Computed values

* 3C-SiC (space group #216), Be substituting for Si (Be_Si), charge -1, 1 unpaired electron, no free-carrier scattering, 1e20 defects/cm³: r2SCAN + T-matrix and Boltzmann transport (remark: this method missed its lab check on dopants that give free carriers; the defect's scattering is probably a little low; leaves out scattering by the defect's spin or reorientation; may not be converged in the phonon mesh) phonon thermal conductivity at 300 K with mean free paths limited to 20 nm by boundary scattering 31.4 W/m·K, phonon thermal conductivity at 300 K with mean free paths limited to 100 nm by boundary scattering 74.0 W/m·K, phonon thermal conductivity at 300 K with mean free paths limited to 1000 nm by boundary scattering 143 W/m·K